Simulation summary

Formula & Space group & Case & Method & Remark & Substitutional energy [eV] \\
\hline
Ca3Mg7Zn4 & C2/m & In substituting for Mg (3-fold site), 1 in 21 & SOGGA & doubtful: it includes the strain energy of another functional's geometry & -0.53 \\